{"formula": "MnZrAs", "sg": "P-62m", "xc": "DFT (r2SCAN)", "bulk modulus [GPa]": 128}
{"formula": "Sc2Cu5Al5", "sg": "Pmmm", "xc": "DFT (r2SCAN)", "absorption of a small sphere in water (400 to 700 nm) [μm²/μm³]": 13, "absorption of a small sphere in water (700 to 1350 nm) [μm²/μm³]": 6.5}
{"formula": "AuPtTe4", "sg": "C2/m", "xc": "r²SCAN+rVV10", "absorption of a small sphere in water (400 to 700 nm) [μm²/μm³]": 17, "absorption of a small sphere in water (700 to 1350 nm) [μm²/μm³]": 2.8}
{"formula": "Mg3NbFe8", "sg": "R3m", "xc": "DFT (r2SCAN)", "bulk modulus [GPa]": 112}